Simulation summary

We ran HSE06 on the monoclinic MgGa4O7 (31-1) surface [C2/c] (outermost layer 2 O, subsurface Ga2O, from the bulk band edges) and found that its ionization potential is 8.63 eV.
When the (10-1) surface of BiSb3S6 [P21/m] (ending in Sb over S and S, from the bulk band edges) is calculated with r2SCAN+rVV10, the ionization potential is 5.04 eV.
When the monoclinic AgInAl4Se8 (100) surface [C2] (outermost layer Se, subsurface AlSe and AgInAl2Se4, from the bulk band edges) is calculated with HSE06, the ionization potential is 6.46 eV.
When the (510) surface of CuTi2O5 [C2/c] (ending in 2 O (out of Ti2O4) over O, Ti2O (out of Ti2O4) and Ti2O4, from the bulk band edges) is calculated with HSE06, the ionization potential is 8.06 eV.
We ran HSE06 on the triclinic C7H7KO6S (010) surface [P-1] (outermost layer H, subsurface O, from the bulk band edges) and found that its ionization potential is 7.14 eV.
We ran HSE06 on the (100) surface of CuIn5S8 [F-43m] (ending in half a plane of Cu over 2 S, from the bulk band edges) and found that its ionization potential is 6.15 eV.
We ran HSE06 on the (110) surface of tetragonal K3O(NO2) [I4cm] (outermost layer K, subsurface K2O2, from the bulk band edges) and found that its ionization potential is 3.04 eV.
We ran r2SCAN+U on the rhombohedral Sr3CaMnO6 (10-11) surface [R-3c] (outermost layer Sr, subsurface O, from the bulk band edges) and found that its ionization potential is 4.64 eV.
When the orthorhombic AgInTeS (110) surface [I2_12_12_1] (outermost layer S, subsurface AgIn, from the bulk band edges) is calculated with r2SCAN+rVV10, the ionization potential is 5.65 eV.
When the (11-20) surface of CsNdO2 [P63/mmc] (ending in CsNdO2 over CsNdO2, from the bulk band edges) is calculated with r2SCAN (remark: 4f levels left out), the ionization potential is 3.08 eV.
When the orthorhombic Ho(TeO3)Cl (101) surface [Pnma] (outermost layer O, subsurface Te and Cl, from the bulk band edges) is calculated with HSE06 (remark: 4f levels left out), the ionization potential is 8.13 eV.
We ran r2SCAN on the orthorhombic magnesium heptaboride (110) surface [Imma] (outermost layer a half-occupied layer of Mg, subsurface 2 B, from the bulk band edges) and found that its ionization potential is 5.19 eV.